First-principles data

C17H15BrO (C2)
functional: r2SCAN+rVV10
elastic constant C44: 5.0 GPa
elastic constant C55: 6.2 GPa
elastic constant C66: 3.6 GPa
elastic constant C15: 4.3 GPa
elastic constant C25: 0.2 GPa
elastic constant C35: -3.3 GPa

CaLaY2Se4 (P2/m)
functional: r2SCAN+rVV10
elastic constant C44: 64.1 GPa
elastic constant C55: 64.1 GPa
elastic constant C66: 44.6 GPa
elastic constant C15: -26.8 GPa
elastic constant C25: 27.6 GPa
elastic constant C35: -0.3 GPa

Ba2Pt6GeSi (C2/m)
functional: r2SCAN
elastic constant C11: 169 GPa
elastic constant C12: 87.8 GPa
elastic constant C13: 89.6 GPa
elastic constant C22: 172 GPa
elastic constant C23: 89.4 GPa
elastic constant C33: 170 GPa

Sr2LaCoMnO7 (Cm)
functional: r2SCAN+U
elastic constant C44: 84.5 GPa
elastic constant C55: 84.9 GPa
elastic constant C66: 81.5 GPa
elastic constant C15: 1.4 GPa
elastic constant C25: -0.6 GPa
elastic constant C35: -0.1 GPa